Calculated properties

formula & symmetry & theory & result \\
\hline
Cs$_{2}$Np$_{3}$O$_{8}$(SeO$_{3}$)$_{2}$ & #2 & r²SCAN & average volume per atom 19.4 A^3/atom \\
Ba$_{2}$CuAu$_{6}$In & #12 & r²SCAN & DOS at E$_{F}$ 0.39 per eV per atom \\
CaGa$_{4}$Se$_{7}$ & #31 & r²SCAN+rVV10 & energy offset between the first and second valence bands 0.00 eV \\
PbInF$_{4}$ & #2 & r²SCAN & average Bader volume per Pb atom 22.6 Å^3; average Bader volume per In atom 18.7 Å^3; average Bader volume per F atom 15.2 Å^3 \\
Li2Ca2BiSb & P-6m2 & r²SCAN+rVV10 shifted to the HSE06 gap & calculated offset of the absorption onset above the band gap 0.80 eV; direct optical absorption onset E$_{onset}$ at 10 μm⁻¹ 2.38 eV; direct-transition absorption coefficient α(589 nm) 4.1 per μm; η$_{max}$ of an ideal 0.5 μm thick solar cell (direct transitions only) 11.3 % \\
Sc$_{2}$Rh$_{5}$B$_{4}$ & #69 & r²SCAN & E$_{form}$ -0.71 eV atom⁻¹ \\
K$_{4}$HgPu$_{3}$O$_{12}$ & #2 & r²SCAN+U & NN Pu–O separation 1.89 Å; NN Hg–O separation 2.24 Å; NN K–O separation 2.91 Å \\
Ta$_{2}$CrAl$_{3}$ & #166 & r²SCAN & DOS at E$_{F}$ 0.50 per eV per atom \\